Ga2AgNaTe4 (I-4, No. 82) (-2.25% biaxial strain in the (001) plane, other dimensions held) was studied in DFT (r2SCAN), where its E_strained − E_unstrained equals 8.630 meV/atom and its mean in-plane stress (negative in compression) equals -2.005 GPa.
Within PET-OMat-S (machine-learned potential), ordered Al3Mo0.5W0.5Co2 (I4/mmm, No. 139) is found to have an isotropic shear modulus μ (Hill approximation) of 85.72 GPa, a Young's modulus (Voigt–Reuss–Hill average) of 222.3 GPa, a c11 of 298.5 GPa, a c12 of 115.1 GPa, a c13 of 149.8 GPa and a c33 of 219.8 GPa.
IrNb3 (Pm-3n, No. 223) (+1% biaxial strain in the (001) plane, other dimensions held) was studied in hybrid DFT (HSE06) (remark: without LO-TO splitting), where its maximum zone-center phonon frequency (no LO-TO splitting) equals 326 cm-1.
SnCdNa2Br6 (R3, No. 146) was studied in hybrid DFT (HSE06), where its calculated electronic band gap equals 2.97 eV.
Within HISS, CdPb3SeTe3 (Amm2, No. 38) is found to have a calculated smallest direct gap of 1.179 eV, a mh* (harmonic average over directions) of 0.159 m_e, an isotropic shear modulus μ (Hill approximation) of 16.48 GPa, a Young's modulus (Voigt–Reuss–Hill average) of 41.49 GPa, a ν_VRH of 0.259 and a polycrystalline longitudinal sound velocity of 2.602 km/s.
Sb2GeTe4 (C2/m, No. 12) was studied in hybrid DFT (HSE06), where its calculated electronic band gap equals 0.00 eV.
Within DFT (PBEsol), B3N2P (I-4m2) (at 3 GPa) is found to have a volume of 7.5 A^3/atom.
InAl2P2Bi (I-4m2, No. 119) (on the lattice of InAl2P2Sb) was studied in DFT (r2SCAN), where its nearest-neighbor distance averaged over all atoms equals 2.471 angstrom and its mean distance between the bismuth site and the 4 closest atoms equals 2.653 angstrom.
TaCs3S2Se2 (Fmm2, No. 42) (-2% biaxial strain in the (001) plane) was studied in DFT (r2SCAN), where its frequency of the lowest Γ-point optical mode (negative values denote imaginary frequencies) equals 32.76 cm-1.
LaCoNiB2 (I-4m2) was studied in DFT (PBEsol), where its bulk modulus equals 144 GPa.
Within DFT (r2SCAN), ordered Ge0.8Sn0.2S0.6Se0.4 (Imm2, No. 44) (remark: doubtful: it relaxed to a cell whose proportions differ from the given one's by over 8%; without LO-TO splitting) is found to have a maximum zone-center phonon frequency (no LO-TO splitting) of 285 cm-1.
Zn3HgCd2Te6 (P3m1, No. 156) was studied in revPBE0, where its calculated electronic band gap equals 1.95 eV.
Within PET-OMAD-S (machine-learned potential), Al5C3N (P6_3mc, No. 186) (+1% uniaxial strain along [11-20]) is found to have an E_strained − E_unstrained of 0.864 meV/atom and a uniaxial stress (+ tensile, − compressive) of 2.463 GPa.
ZnMg2As2 (P3m1, No. 156) was studied in hybrid DFT (HSE06), where its calculated electronic band gap equals 1.13 eV.
Within DFT (PBEsol), AgCu3Ba2O4 (C2/m, No. 12) (+2% uniaxial strain along [010]) is found to have a volume of 16.7 A^3/atom.
Within DFT (PBEsol), zirconium digermanide (Fddd, No. 70) is found to have a frequency of the lowest Γ-point optical mode (negative values denote imaginary frequencies) of 96.15 cm-1.